Relaxed structures from a DFT study of Pt(MeCp)Me3 adsorbed on bare In0.5Ga0.5As(110)

They can include metastable forms and reference structures, such as a clean host or a free molecule. Learned potentials proposed many of the starting structures, and made any amorphous part.

A slab (As30C9Ga15H16In15Pt), relaxed in r2SCAN+rVV10 with the first 24 atoms held:
86
Lattice="10.1604 0 0 -0.0606 14.3474 0 0 0 30" pbc="T T F"
As 9.29 2.441 5
As 2.495 7.223 5.001
As 5.863 12.005 5.002
As 2.868 0.101 5.187
As 6.235 4.884 5.186
As 9.6 9.665 5.185
In 0.324 0.246 5.726
In 3.692 5.027 5.726
In 7.057 9.808 5.729
Ga 7.025 2.679 5.833
Ga 0.23 7.46 5.834
Ga 3.598 12.243 5.835
As 5.894 1.146 7.337
In 0.028 3.471 7.277
As 9.26 5.927 7.338
In 3.393 8.253 7.279
As 2.467 10.711 7.339
In 6.761 13.036 7.279
Ga 3.418 1.101 7.382
Ga 6.785 5.884 7.382
Ga -0.008 10.668 7.379
As 2.648 3.445 7.492
As 6.013 8.226 7.495
As 9.381 13.01 7.493
As 5.949 4.784 9.445
As 9.264 9.542 9.421
As 2.498 14.34 9.445
In 6.855 2.321 9.493
As 9.483 2.282 9.536
Ga 3.475 4.659 9.482
As 2.673 6.999 9.503
In 0.045 7.086 9.492
Ga 6.787 9.475 9.493
In 3.422 11.89 9.456
Ga 0.008 14.266 9.491
As 6.043 11.855 9.556
As 2.589 3.534 11.495
As 5.908 8.303 11.493
As 2.539 10.419 11.451
As 9.243 13.11 11.5
Ga 0.127 3.462 11.579
As 9.437 5.797 11.638
Ga 3.442 8.139 11.551
Ga 6.764 13.142 11.577
In 3.53 1.083 11.66
As 6.146 1.143 11.694
In 6.805 5.815 11.748
In 10.093 10.629 11.679
Ga 3.593 11.95 12.904
Ga 0.326 7.381 13.142
In 0.228 0.31 13.282
In 3.712 5.032 13.307
In 6.996 9.815 13.311
Ga 7.131 2.494 13.589
As 5.855 12.174 13.702
As 2.646 13.973 13.747
As 9.597 2.697 13.788
As 2.676 7.391 13.779
As 9.492 9.454 13.985
As 6.174 4.726 14.057
H 4.614 1.373 14.482
H 7.185 0.281 14.762
C 6.734 1.167 15.206
C 5.275 1.319 15.337
H 2.634 11.435 15.543
Pt 4.353 13.469 15.701
H 4.284 10.812 15.821
C 3.568 11.589 16.094
C 7.294 1.772 16.37
C 5.075 2.161 16.448
H 8.339 1.728 16.648
H 2.626 0.756 16.69
H 4.125 2.595 16.733
H 6.413 12.312 16.857
C 6.293 2.41 17.102
C 3.031 14.206 17.094
H 3.352 11.504 17.159
C 5.707 13.07 17.198
H 2.268 13.455 17.296
H 6.234 14 17.423
H 3.636 0.097 18.007
H 6.411 4.314 18.078
H 5.19 12.711 18.087
C 6.483 3.25 18.321
H 7.462 3.081 18.768
H 5.723 3.037 19.075

A slab (As30C9Ga15H16In15Pt), relaxed in r2SCAN+rVV10 with the first 24 atoms held:
86
Lattice="10.1604 0 0 -0.0606 14.3474 0 0 0 30" pbc="T T F"
As 9.29 2.441 5
As 2.495 7.223 5.001
As 5.863 12.005 5.002
As 2.868 0.101 5.187
As 6.235 4.884 5.186
As 9.6 9.665 5.185
In 0.324 0.246 5.726
In 3.692 5.027 5.726
In 7.057 9.808 5.729
Ga 7.025 2.679 5.833
Ga 0.23 7.46 5.834
Ga 3.598 12.243 5.835
As 5.894 1.146 7.337
In 0.028 3.471 7.277
As 9.26 5.927 7.338
In 3.393 8.253 7.279
As 2.467 10.711 7.339
In 6.761 13.036 7.279
Ga 3.418 1.101 7.382
Ga 6.785 5.884 7.382
Ga -0.008 10.668 7.379
As 2.648 3.445 7.492
As 6.013 8.226 7.495
As 9.381 13.01 7.493
As 2.563 0.007 9.45
As 5.918 4.759 9.434
As 9.294 9.544 9.428
In 6.845 2.307 9.488
As 9.469 2.279 9.541
Ga 3.429 4.664 9.526
As 2.681 7.028 9.52
In 0.06 7.085 9.486
Ga 6.812 9.478 9.472
As 6.039 11.837 9.524
In 3.417 11.897 9.469
Ga 0.016 14.265 9.478
As 5.899 8.326 11.455
As 9.249 13.081 11.45
As 6.059 1.004 11.631
Ga 0.093 3.454 11.592
As 2.547 3.555 11.568
As 9.457 5.806 11.642
In 6.835 5.89 11.636
Ga 3.432 8.204 11.565
As 2.644 10.546 11.567
Ga 6.787 13.009 11.582
In 3.425 1.083 11.727
In 0.025 10.639 11.671
Ga 0.35 7.418 13.131
Ga 3.695 12.086 13.084
In 0.293 0.211 13.228
Ga 7.182 2.494 13.17
In 7.039 9.825 13.233
In 3.476 4.953 13.603
As 9.509 2.567 13.803
As 6.05 4.552 13.754
As 2.679 7.446 13.765
As 6.021 12.155 13.778
As 9.512 9.471 13.945
As 2.684 14.102 13.933
H 6.053 7.5 14.41
H 8.475 6.341 14.716
H 2.916 2.238 14.992
H 6.331 1.649 15.458
C 6.106 7.484 15.501
C 3.436 2.958 15.609
C 8.32 5.946 15.721
H 4.928 0.653 15.824
H 1.959 4.629 15.804
H 8.821 4.978 15.81
C 2.985 4.287 15.895
H 5.155 7.798 15.931
H 6.922 8.111 15.864
Pt 6.345 5.537 16.063
C 5.497 1.517 16.168
C 4.646 2.734 16.255
H 8.705 6.65 16.459
C 3.933 4.875 16.786
C 4.947 3.905 17.02
H 5.96 1.276 17.128
H 3.765 5.781 17.348
H 5.624 3.901 17.868
C 6.576 6.251 17.998
H 6.935 7.281 18.004
H 7.323 5.62 18.489
H 5.64 6.194 18.558

A slab (As30C9Ga15H16In15Pt), relaxed in r2SCAN+rVV10 with the first 24 atoms held:
86
Lattice="10.1604 0 0 -0.0606 14.3474 0 0 0 30" pbc="T T F"
As 9.29 2.441 5
As 2.495 7.223 5.001
As 5.863 12.005 5.002
As 2.868 0.101 5.187
As 6.235 4.884 5.186
As 9.6 9.665 5.185
In 0.324 0.246 5.726
In 3.692 5.027 5.726
In 7.057 9.808 5.729
Ga 7.025 2.679 5.833
Ga 0.23 7.46 5.834
Ga 3.598 12.243 5.835
As 5.894 1.146 7.337
In 0.028 3.471 7.277
As 9.26 5.927 7.338
In 3.393 8.253 7.279
As 2.467 10.711 7.339
In 6.761 13.036 7.279
Ga 3.418 1.101 7.382
Ga 6.785 5.884 7.382
Ga -0.008 10.668 7.379
As 2.648 3.445 7.492
As 6.013 8.226 7.495
As 9.381 13.01 7.493
As 5.928 4.768 9.441
As 9.293 9.546 9.432
As 2.497 14.34 9.438
In 6.845 2.31 9.488
As 9.472 2.278 9.541
Ga 3.443 4.681 9.493
As 2.678 7.043 9.525
In 0.054 7.086 9.488
Ga 6.81 9.47 9.485
As 6.043 11.838 9.534
In 3.42 11.885 9.476
Ga 0.013 14.262 9.482
As 2.554 3.544 11.501
As 5.903 8.3 11.471
As 9.26 13.085 11.468
As 6.065 1.025 11.642
Ga 0.09 3.464 11.593
As 9.44 5.804 11.64
Ga 3.438 8.226 11.572
As 2.64 10.565 11.596
Ga 6.796 13.027 11.589
In 3.436 1.076 11.693
In 6.809 5.843 11.702
In 0.017 10.633 11.684
Ga 7.114 2.616 13.147
Ga 0.349 7.399 13.126
Ga 3.699 12.125 13.102
In 0.286 0.242 13.244
In 7.036 9.82 13.233
In 3.621 4.984 13.403
As 9.461 2.594 13.785
As 2.691 7.409 13.761
As 6.032 12.16 13.779
As 2.699 14.159 13.938
As 6.156 4.672 13.979
As 9.507 9.443 13.962
H 2.17 2.563 14.613
C 2.718 3.137 15.344
H 1.459 4.972 15.576
H 4.413 1.78 15.891
C 2.343 4.418 15.856
C 3.878 2.703 16.064
H 0.318 1.105 16.766
C 3.276 4.771 16.881
C 4.231 3.717 16.993
H 1.883 0.3 17.071
H 6.266 4.175 17.392
H 3.288 5.697 17.436
C 1.16 1.019 17.458
H 9.77 3.658 17.48
Pt 2.081 2.851 17.575
C 5.417 3.702 17.893
H 5.706 2.683 18.149
C 0.281 3.495 18.326
H 0.794 0.686 18.428
H 5.224 4.252 18.815
H 0.434 4.432 18.864
H 9.997 2.762 18.998
H 3.295 1.547 19.474
C 2.552 2.346 19.502
H 2.973 3.23 19.984
H 1.682 2.011 20.064

A slab (As30C9Ga15H16In15Pt), relaxed in r2SCAN+rVV10 with the first 24 atoms held:
86
Lattice="10.1604 0 0 -0.0606 14.3474 0 0 0 30" pbc="T T F"
As 9.29 2.441 5
As 2.495 7.223 5.001
As 5.863 12.005 5.002
As 2.868 0.101 5.187
As 6.235 4.884 5.186
As 9.6 9.665 5.185
In 0.324 0.246 5.726
In 3.692 5.027 5.726
In 7.057 9.808 5.729
Ga 7.025 2.679 5.833
Ga 0.23 7.46 5.834
Ga 3.598 12.243 5.835
As 5.894 1.146 7.337
In 0.028 3.471 7.277
As 9.26 5.927 7.338
In 3.393 8.253 7.279
As 2.467 10.711 7.339
In 6.761 13.036 7.279
Ga 3.418 1.101 7.382
Ga 6.785 5.884 7.382
Ga -0.008 10.668 7.379
As 2.648 3.445 7.492
As 6.013 8.226 7.495
As 9.381 13.01 7.493
As 5.931 4.756 9.434
As 9.285 9.557 9.434
As 2.499 14.335 9.44
In 6.852 2.297 9.492
As 9.476 2.274 9.532
Ga 3.448 4.685 9.483
As 2.673 7.047 9.53
In 0.048 7.102 9.48
Ga 6.803 9.476 9.48
As 6.041 11.84 9.534
In 3.416 11.878 9.484
Ga 0.013 14.254 9.499
As 2.546 3.518 11.472
As 5.891 8.285 11.458
As 9.277 13.121 11.509
Ga 0.084 3.464 11.579
As 9.443 5.812 11.625
Ga 3.427 8.233 11.582
As 2.612 10.568 11.611
Ga 6.813 13.02 11.589
As 6.08 1.02 11.652
In 3.448 1.057 11.698
In 6.817 5.837 11.685
In -0.01 10.653 11.687
Ga 7.156 2.615 13.141
Ga 0.332 7.39 13.136
Ga 3.657 12.151 13.107
In 3.667 5.042 13.238
In 7.022 9.786 13.227
In 0.228 0.223 13.417
As 5.992 12.11 13.742
As 9.499 2.655 13.768
As 2.676 7.389 13.785
As 6.138 4.657 13.97
As 9.492 9.442 13.97
As 2.716 14.207 13.952
H 8.935 12.533 14.902
H 6.94 14.324 15.269
C 8.996 13.445 15.482
C 7.971 0.013 15.742
C 10.076 13.831 16.343
H 0.864 13.322 16.426
C 8.396 0.965 16.694
H 7.943 3.045 16.678
H 6.548 2.004 16.973
H 7.185 10.939 16.969
C 9.74 0.631 17.074
C 7.611 2.132 17.181
H 5.942 12.2 17.18
C 6.83 11.743 17.618
Pt 8.306 13.168 17.721
H 0.196 1.187 17.764
H 9.774 11.062 18.162
H 7.739 2.28 18.255
H 6.589 11.334 18.598
C 9.325 11.784 18.846
H 6.462 14.227 19.22
H 10.107 12.297 19.409
H 8.669 11.258 19.538
C 7.409 13.744 19.468
H 8.133 0.105 19.966
H 7.222 12.9 20.131

A slab (As30C9Ga15H16In15Pt), relaxed in r2SCAN+rVV10 with the first 24 atoms held:
86
Lattice="10.1604 0 0 -0.0606 14.3474 0 0 0 30" pbc="T T F"
As 9.29 2.441 5
As 2.495 7.223 5.001
As 5.863 12.005 5.002
As 2.868 0.101 5.187
As 6.235 4.884 5.186
As 9.6 9.665 5.185
In 0.324 0.246 5.726
In 3.692 5.027 5.726
In 7.057 9.808 5.729
Ga 7.025 2.679 5.833
Ga 0.23 7.46 5.834
Ga 3.598 12.243 5.835
As 5.894 1.146 7.337
In 0.028 3.471 7.277
As 9.26 5.927 7.338
In 3.393 8.253 7.279
As 2.467 10.711 7.339
In 6.761 13.036 7.279
Ga 3.418 1.101 7.382
Ga 6.785 5.884 7.382
Ga -0.008 10.668 7.379
As 2.648 3.445 7.492
As 6.013 8.226 7.495
As 9.381 13.01 7.493
As 9.301 9.527 9.416
As 2.478 14.332 9.427
In 6.849 2.33 9.467
Ga 3.441 4.695 9.497
As 5.931 4.78 9.451
In 0.064 7.072 9.499
As 2.688 7.06 9.537
Ga 6.822 9.452 9.491
As 6.037 11.815 9.521
In 3.412 11.876 9.486
Ga 0.002 14.266 9.472
As 9.474 2.288 9.553
As 9.254 13.023 11.408
As 5.996 0.963 11.544
As 2.549 3.561 11.531
As 5.923 8.304 11.489
Ga 0.075 3.542 11.574
Ga 3.45 8.246 11.595
As 2.635 10.586 11.624
Ga 6.792 12.987 11.573
In 3.383 1.075 11.678
In 6.89 5.858 11.687
As 9.509 5.88 11.694
In 0.001 10.559 11.691
Ga 6.968 2.528 13.064
Ga 3.713 12.143 13.131
In 0.32 0.072 13.213
In 3.705 5.134 13.27
In 7.068 9.813 13.268
As 9.327 2.384 13.601
Ga 0.329 7.244 13.564
As 2.78 7.477 13.804
As 6.051 12.166 13.779
As 6.174 4.613 13.949
As 9.528 9.487 13.994
As 2.718 14.202 13.974
H 0.972 4.349 14.354
H 8.846 5.919 14.897
C 0.666 4.879 15.25
C 9.882 6.017 15.229
H 7.649 1.238 15.739
H 2.972 3.548 15.815
Pt 9.39 3.245 16.006
H 1.326 1.808 16.212
C 1.597 5.137 16.279
H 10.052 0.746 16.353
C 0.055 6.802 16.379
C 7.779 2.039 16.47
H 6.904 2.696 16.459
C 2.811 4.325 16.567
H 3.708 4.949 16.618
C 0.342 1.688 16.666
H 9.645 7.655 16.723
C 1.196 6.295 16.976
H 7.882 1.596 17.461
H 2.723 3.82 17.536
H 0.403 1.723 17.753
H 8.899 5.003 17.846
H 1.701 6.714 17.835
C 9.272 3.978 17.93
H 0.097 4.005 18.399
H 8.592 3.386 18.543

A slab (As30C9Ga15H16In15Pt), relaxed in r2SCAN+rVV10 with the first 24 atoms held:
86
Lattice="10.1604 0 0 -0.0606 14.3474 0 0 0 30" pbc="T T F"
As 9.29 2.441 5
As 2.495 7.223 5.001
As 5.863 12.005 5.002
As 2.868 0.101 5.187
As 6.235 4.884 5.186
As 9.6 9.665 5.185
In 0.324 0.246 5.726
In 3.692 5.027 5.726
In 7.057 9.808 5.729
Ga 7.025 2.679 5.833
Ga 0.23 7.46 5.834
Ga 3.598 12.243 5.835
As 5.894 1.146 7.337
In 0.028 3.471 7.277
As 9.26 5.927 7.338
In 3.393 8.253 7.279
As 2.467 10.711 7.339
In 6.761 13.036 7.279
Ga 3.418 1.101 7.382
Ga 6.785 5.884 7.382
Ga -0.008 10.668 7.379
As 2.648 3.445 7.492
As 6.013 8.226 7.495
As 9.381 13.01 7.493
As 5.934 4.739 9.423
As 9.285 9.553 9.43
As 2.501 14.335 9.435
In 6.855 2.281 9.498
As 9.479 2.27 9.529
Ga 3.452 4.681 9.484
As 2.673 7.045 9.528
In 0.048 7.095 9.482
Ga 6.807 9.485 9.473
In 3.423 11.884 9.481
Ga 0.015 14.254 9.497
As 6.049 11.852 9.561
As 5.884 8.244 11.415
As 2.553 3.514 11.47
As 9.317 13.152 11.526
Ga 0.092 3.433 11.589
As 9.452 5.791 11.618
Ga 3.421 8.227 11.584
As 2.606 10.568 11.602
Ga 6.865 13.073 11.59
In 3.431 1.046 11.703
As 6.075 1.044 11.678
In 6.824 5.806 11.673
In -0.019 10.666 11.672
Ga 0.347 7.366 13.122
Ga 3.57 12.161 13.136
Ga 7.187 2.64 13.163
In 3.677 5.032 13.238
In 7.056 9.655 13.204
In 0.152 0.176 13.577
As 5.952 11.97 13.644
As 9.523 2.668 13.784
As 2.684 7.38 13.784
As 6.146 4.677 13.979
As 9.518 9.423 13.955
As 2.7 14.23 13.966
H 7.122 0.134 14.543
H 8.932 12.407 14.729
C 8.884 13.352 15.267
C 7.724 14.244 15.369
H 5.656 9.924 15.816
H 1.141 12.233 15.961
Pt 6.547 12.423 16.108
H 4.028 11.638 16.163
C 9.783 13.709 16.314
C 8.105 0.835 16.381
H 7.362 10.013 16.378
C 6.351 10.412 16.507
H 4.241 13.385 16.481
H 7.487 1.681 16.651
C 4.604 12.383 16.714
C 0.795 12.901 16.751
C 9.332 0.507 16.951
H 1.629 13.535 17.058
H 6.014 10.227 17.526
H 0.524 12.277 17.61
H 9.808 1.02 17.776
H 4.537 12.179 17.782
C 7.067 12.703 18.084
H 8.151 12.823 18.133
H 6.595 13.614 18.455
H 6.757 11.858 18.699
